DD-RSH-CAM gives tungsten substituting for gallium in gallium arsenide an emission width at 300 K (hole capture at charge 0) of 0.26 eV.
DD-RSH-CAM predicts that erbium substituting for aluminum in alpha-alumina in R-3c (remark: the carriers may be the host's own) has an emission width at 300 K (electron capture at charge +1) of 0.93 eV.
HSE06 predicts that niobium substituting for indium in indium phosphide has an emission width at 300 K (electron capture at charge +1) of 0.23 eV.
DD-RSH-CAM predicts that chromium substituting for aluminum in scandium aluminum nitride (ScAl7N8) in Cm (ordered-alloy cell, site 2a, N coordination number 4, mean interatomic distance to these N atoms 1.91 Å) (remark: this method missed its lab check on levels) has an emission width at 300 K (electron capture at charge +1) of 0.75 eV.
HSE06 predicts that molybdenum substituting for boron in Al7BN8 in Cm (alloy with an ordered atomic arrangement) has an emission width at 300 K (hole capture at charge 0) of 0.64 eV.
HSE06 gives gold substituting for gallium in α-gallium oxide in R-3c an emission width at 300 K (hole capture at charge 0) of 0.68 eV.
HSE06 gives cobalt substituting for titanium in tetragonal barium titanate in P4mm (remark: the perfect host is probably unstable at 0 K; this method missed its lab check on levels) an emission width at 300 K (electron capture at charge -1) of 0.77 eV.
DD-RSH-CAM gives B on Y's site in YAG (Y3Al5O12) in Ia-3d an emission width at 300 K (electron capture at charge +1) of 0.84 eV.
HSE06 gives fluorine substituting for oxygen in HZO in P21 (ordered alloy, Wyckoff position 2a, neighbors: 2 Zr + 1 Hf + 1 O, mean distance 2.21 Å) (remark: a charge may not be stable; this method missed its lab check on levels) an emission width at 300 K (hole capture at charge 0) of 0.62 eV.
HSE06 predicts that Be on Si's site in alpha-Si3N4 in P31c (on the 6c site with 4 N neighbours at a mean 1.73 Å) has an emission width at 300 K (electron capture at charge -1) of 0.69 eV.
DD-RSH-CAM predicts that a chromium interstitial defect in rutile titanium dioxide (remark: a lower state may be missing; this method missed its lab check on levels) has an emission width at 300 K (electron capture at charge +4) of 0.72 eV.
HSE06 predicts that a nitrogen interstitial defect in magnesium oxide (remark: a lower state may be missing; this method missed its lab check on levels) has an emission width at 300 K (hole capture at charge -1) of 0.93 eV.
DD-RSH-CAM predicts that interstitial W in cubic SrTiO3 in Pm-3m (remark: a lower state may be missing; an unsure finite-size correction; this method missed its lab check on levels) has an emission width at 300 K (hole capture at charge +5) of 0.65 eV.
DD-RSH-CAM predicts that Pt on B's site in h-BN in P63/mmc has an emission width at 300 K (hole capture at charge -1) of 0.57 eV.
HSE06 predicts that cobalt substituting for germanium in GeSi3 in P-4m2 (alloy with an ordered atomic arrangement) (remark: this method missed its lab check on levels) has an emission width at 300 K (hole capture at charge -1) of 0.19 eV.
HSE06 predicts that a substitutional nitrogen atom in diamond (carbon) (remark: this method missed its lab check on levels) has an emission width at 300 K (hole capture at charge 0) of 0.78 eV.
HSE06 predicts that chlorine substituting for oxygen in tetragonal lead titanate in P4mm (lattice site of multiplicity 1 and Wyckoff letter b, bonded to 1 Ti, bond lengths averaging 1.76 Å) (remark: this method missed its lab check on levels) has an emission width at 300 K (hole capture at charge 0) of 0.67 eV.
DD-RSH-CAM gives interstitial Fe in 4H-SiC in P63mc (remark: a lower state may be missing; this method missed its lab check on levels) an emission width at 300 K (electron capture at charge +2) of 0.46 eV.
HSE06 predicts that interstitial Ag in bixbyite In2O3 in Ia-3 (remark: a lower state may be missing; this method missed its lab check on levels) has an emission width at 300 K (electron capture at charge +2) of 0.55 eV.
HSE06 predicts that beryllium substituting for gallium in gallium aluminum nitride (GaAl7N8) in Cm (alloy with an ordered atomic arrangement) (remark: not checked against measurements) has an emission width at 300 K (electron capture at charge 0) of 0.70 eV.
HSE06 predicts that carbon substituting for zinc in zinc selenide has an emission width at 300 K (hole capture at charge 0) of 0.48 eV.
DD-RSH-CAM predicts that nickel substituting for tin in cassiterite (tin dioxide) (remark: this method missed its lab check on levels) has an emission width at 300 K (hole capture at charge -2) of 0.63 eV.
HSE06 gives vanadium substituting for hafnium in ferroelectric orthorhombic hafnium oxide (remark: this method missed its lab check on levels) an emission width at 300 K (electron capture at charge 0) of 0.84 eV.
DD-RSH-CAM gives Er on Ge's site in zinc-blende GeSi in F-43m (remark: not converged with the cell's size; a charge may not be stable; this method missed its lab check on levels) an emission width at 300 K (electron capture at charge 0) of 0.28 eV.
HSE06 gives As on O's site in rutile GeO2 in P42/mnm (remark: not checked against measurements) an emission width at 300 K (hole capture at charge -1) of 0.64 eV.
HSE06 predicts that chromium substituting for indium in indium aluminum nitride (InAl7N8) in Cm (alloy with an ordered atomic arrangement) (remark: this method missed its lab check on levels) has an emission width at 300 K (hole capture at charge 0) of 0.64 eV.
DD-RSH-CAM predicts that molybdenum substituting for aluminum in CuAu-I GaAlAs2 (alloy with an ordered atomic arrangement) has an emission width at 300 K (hole capture at charge 0) of 0.28 eV.
DD-RSH-CAM gives Ti on Hf's site in HfSiO4 in I41/amd (remark: this method missed its lab check on levels) an emission width at 300 K (electron capture at charge 0) of 0.79 eV.
DD-RSH-CAM predicts that a boron interstitial defect in cubic dysprosium oxide (remark: a lower state may be missing; this method missed its lab check on levels) has an emission width at 300 K (hole capture at charge +2) of 0.61 eV.
HSE06 predicts that tin substituting for selenium in rhombohedral indium monoselenide (Wyckoff 3a site, 3-fold coordinated by In, mean neighbour distance 2.65 Å) has an emission width at 300 K (hole capture at charge -1) of 0.24 eV.
HSE06 gives titanium substituting for calcium in alpha-calcium fluoride (remark: this method missed its lab check on levels) an emission width at 300 K (electron capture at charge +2) of 0.89 eV.
HSE06 gives Ru on Zr's site in monoclinic ZrO2 in P21/c an emission width at 300 K (hole capture at charge -1) of 0.61 eV.